First-principles data

Calculations on the reaction Ir(EtCp)(chd)* → Ir(chd)* + (EtCp)* on Ir(111) precovered with 7.4 O per nm² (1.61 nm² cell, chd: 1,3-cyclohexadiene) with r²SCAN+rVV10//rev-vdW-DF2 (remark: the same calculation in rev-vdW-DF2 missed its lab check on clean surfaces' barriers; any barrier to entering the layer is left out; only an estimate, as no saddle converged) yield an E_TS relative to the gas-phase reactant of -0.88 eV.
Calculations on the reaction Rh(MeCp)(chd)* → Rh(cyclo[C(CH2)CHCHCHCH])(chd)* + H* on Rh(111) precovered with 5.7 NH per nm² (1.57 nm² cell, chd: 1,3-cyclohexadiene) with r²SCAN+rVV10//rev-vdW-DF2 (remark: the same calculation in rev-vdW-DF2 missed its lab check on clean surfaces' barriers; the barrier may be far too high, as the path may not begin at the reactant's lowest pose; any barrier to entering the layer is left out; the slab's lower magnetic state isn't used) yield an E_TS relative to the gas-phase reactant of -0.17 eV.
Calculations on the reaction MoCl5* → MoCl4* + Cl* on Mo(321) precovered with 10.8 NH per nm² (1.11 nm² cell) with r²SCAN+rVV10//rev-vdW-DF2 (remark: the same calculation in rev-vdW-DF2 missed its lab check on clean surfaces' barriers; the saddle has no imaginary mode on a rigid slab; the layer rearranges into a higher form than its reference, and a lower one may exist) yield an E_TS relative to the gas-phase reactant of -4.11 eV.
With r²SCAN+rVV10//rev-vdW-DF2, we obtain for H loss from SiH4* to give SiH3* and H* on the Si-terminated (10-12) facet of NbSi2 already carrying 5.2 I adatoms per nm² (supercell area of 1.53 nm²) (remark: the same calculation in rev-vdW-DF2 missed its lab check on clean surfaces' barriers; the surface itself rearranges; the layer rearranges into a higher form than its reference, and a lower one may exist) an E_TS relative to the gas-phase reactant of -0.14 eV and a coverage-induced shift of the transition-state energy from its clean-surface value, both relative to the gas phase of 0.73 eV.
With RPBE//rev-vdW-DF2, we obtain for the reaction Al(CH3)3* → Al(CH3)2* + CH3* on Ru(10-15) precovered with 2.4 Me-amd per nm² (1.69 nm² cell, Me-amd: N,N'-dimethylacetamidinate) (remark: the barrier may be far too high, as the path may not begin at the reactant's lowest pose; any barrier to entering the layer is left out) an E_TS relative to the gas-phase reactant of 1.51 eV.